r2SCAN gives Pb2OF2 in P42/nmc a strongest infrared line of 253 cm-1, a strongest infrared line's intensity of 607 km/mol, a total infrared intensity of 2351 km/mol and a highest polar longitudinal frequency of 494 cm-1.

r2SCAN gives Cs3ZnH5 in I4/mcm a strongest infrared line of 553 cm-1, a strongest infrared line's intensity of 2866 km/mol, a total infrared intensity of 11866 km/mol and a highest polar longitudinal frequency of 1464 cm-1.

r2SCAN predicts that RbLaSi(CN2)4 in I-4 has a strongest infrared line of 2176 cm-1, a strongest infrared line's intensity of 11163 km/mol, a total infrared intensity of 17424 km/mol and a highest polar longitudinal frequency of 2256 cm-1.

r2SCAN gives SrCaZnP2 in Cmc21 a strongest infrared line of 258 cm-1, a strongest infrared line's intensity of 856 km/mol, a total infrared intensity of 2440 km/mol and a highest polar longitudinal frequency of 334 cm-1.

r2SCAN predicts that Na3BeAlSi2O8 in P21212 has a strongest infrared line of 947 cm-1, a strongest infrared line's intensity of 1555 km/mol, a total infrared intensity of 9057 km/mol and a highest polar longitudinal frequency of 1121 cm-1.

r2SCAN gives scheelite-type CaSeO4 a strongest infrared line of 849 cm-1, a strongest infrared line's intensity of 1161 km/mol, a total infrared intensity of 3086 km/mol and a highest polar longitudinal frequency of 930 cm-1.

r2SCAN+U and HSE06 gives AlCr2VO6 in R3 a strongest infrared line of 530 cm-1, a strongest infrared line's intensity of 2955 km/mol, a total infrared intensity of 9095 km/mol and a highest polar longitudinal frequency of 779 cm-1.

r2SCAN+U and HSE06 predicts that perovskite InCrO3 has a strongest infrared line of 456 cm-1, a strongest infrared line's intensity of 743 km/mol, a total infrared intensity of 4081 km/mol and a highest polar longitudinal frequency of 736 cm-1.

r2SCAN predicts that NZP-type CdZr4(PO4)6 has a strongest infrared line of 949 cm-1, a strongest infrared line's intensity of 9594 km/mol, a total infrared intensity of 41610 km/mol and a highest polar longitudinal frequency of 1266 cm-1.

r2SCAN and HSE06 gives Gd7LuO12 in I212121 a strongest infrared line of 263 cm-1, a strongest infrared line's intensity of 2380 km/mol, a total infrared intensity of 16361 km/mol and a highest polar longitudinal frequency of 600 cm-1.

r2SCAN+rVV10 and r2SCAN predicts that Ba2CaAl2P4 in C2/m has a strongest infrared line of 319 cm-1, a strongest infrared line's intensity of 1104 km/mol, a total infrared intensity of 5287 km/mol and a highest polar longitudinal frequency of 470 cm-1.

r2SCAN gives NdBi2O4I in P4/mmm a strongest infrared line of 254 cm-1, a strongest infrared line's intensity of 5402 km/mol, a total infrared intensity of 7974 km/mol and a highest polar longitudinal frequency of 511 cm-1.

r2SCAN+U and HSE06 predicts that CaNiF5 in C2/c has a strongest infrared line of 639 cm-1, a strongest infrared line's intensity of 552 km/mol, a total infrared intensity of 1999 km/mol and a highest polar longitudinal frequency of 735 cm-1.

r2SCAN+U and HSE06 predicts that Sr3Fe2WO9 in C2/m has a strongest infrared line of 216 cm-1, a strongest infrared line's intensity of 2008 km/mol, a total infrared intensity of 19136 km/mol and a highest polar longitudinal frequency of 843 cm-1.

r2SCAN+U and HSE06 gives HfTaVO6 in P42nm a strongest infrared line of 270 cm-1, a strongest infrared line's intensity of 2512 km/mol, a total infrared intensity of 12922 km/mol and a highest polar longitudinal frequency of 812 cm-1.

r2SCAN and HSE06 predicts that AgSeO4 in C2/c has a strongest infrared line of 791 cm-1, a strongest infrared line's intensity of 1003 km/mol, a total infrared intensity of 3561 km/mol and a highest polar longitudinal frequency of 890 cm-1.

r2SCAN gives Zn2GeS4 in I-42m a strongest infrared line of 302 cm-1, a strongest infrared line's intensity of 829 km/mol, a total infrared intensity of 1922 km/mol and a highest polar longitudinal frequency of 412 cm-1.

r2SCAN+U and HSE06 gives K2CrOF5 in Cmcm a strongest infrared line of 582 cm-1, a strongest infrared line's intensity of 471 km/mol, a total infrared intensity of 1958 km/mol and a highest polar longitudinal frequency of 1019 cm-1.

r2SCAN gives Sr2CaBN3 in P4/mmm a strongest infrared line of 1712 cm-1, a strongest infrared line's intensity of 1999 km/mol, a total infrared intensity of 6527 km/mol and a highest polar longitudinal frequency of 1753 cm-1.

r2SCAN+U and HSE06 gives FeTiSbO6 in P42nm a strongest infrared line of 233 cm-1, a strongest infrared line's intensity of 1798 km/mol, a total infrared intensity of 12360 km/mol and a highest polar longitudinal frequency of 795 cm-1.

r2SCAN+rVV10 and r2SCAN gives K2HgSnSe4 in I-42m a strongest infrared line of 144 cm-1, a strongest infrared line's intensity of 377 km/mol, a total infrared intensity of 1148 km/mol and a highest polar longitudinal frequency of 253 cm-1.

r2SCAN gives La2Zn2O5 in Pnma a strongest infrared line of 313 cm-1, a strongest infrared line's intensity of 959 km/mol, a total infrared intensity of 7089 km/mol and a highest polar longitudinal frequency of 593 cm-1.

r2SCAN predicts that LuAsO4 in I41/amd has a strongest infrared line of 794 cm-1, a strongest infrared line's intensity of 1612 km/mol, a total infrared intensity of 3816 km/mol and a highest polar longitudinal frequency of 941 cm-1.

r2SCAN+rVV10 and r2SCAN gives MoSeS in P-3m1 a strongest infrared line of 352 cm-1, a strongest infrared line's intensity of 43.6 km/mol, a total infrared intensity of 67.0 km/mol and a highest polar longitudinal frequency of 441 cm-1.

r2SCAN gives Ca2MgWN4 in Pmn21 a strongest infrared line of 652 cm-1, a strongest infrared line's intensity of 1813 km/mol, a total infrared intensity of 7674 km/mol and a highest polar longitudinal frequency of 926 cm-1.

r2SCAN gives KZn2(BO3)Cl2 in R32 a strongest infrared line of 1269 cm-1, a strongest infrared line's intensity of 2759 km/mol, a total infrared intensity of 4146 km/mol and a highest polar longitudinal frequency of 1330 cm-1.

r2SCAN gives K2Cu2GeS4 in P2/c a strongest infrared line of 366 cm-1, a strongest infrared line's intensity of 447 km/mol, a total infrared intensity of 1817 km/mol and a highest polar longitudinal frequency of 397 cm-1.

r2SCAN predicts that BaSnN2 in I-42d has a strongest infrared line of 438 cm-1, a strongest infrared line's intensity of 1933 km/mol, a total infrared intensity of 4225 km/mol and a highest polar longitudinal frequency of 687 cm-1.

r2SCAN gives half-Heusler NbRuSb a strongest infrared line of 229 cm-1, a strongest infrared line's intensity of 2349 km/mol, a total infrared intensity of 2578 km/mol and a highest polar longitudinal frequency of 297 cm-1.

r2SCAN+rVV10 and r2SCAN predicts that defect chalcopyrite ZnAl2Te4 has a strongest infrared line of 321 cm-1, a strongest infrared line's intensity of 493 km/mol, a total infrared intensity of 1765 km/mol and a highest polar longitudinal frequency of 338 cm-1.

r2SCAN predicts that Rb2PtC2 in P-3m1 has a strongest infrared line of 550 cm-1, a strongest infrared line's intensity of 175 km/mol, a total infrared intensity of 400 km/mol and a highest polar longitudinal frequency of 554 cm-1.

r2SCAN predicts that Ag2In2SiS6 in Cc has a strongest infrared line of 524 cm-1, a strongest infrared line's intensity of 524 km/mol, a total infrared intensity of 3265 km/mol and a highest polar longitudinal frequency of 562 cm-1.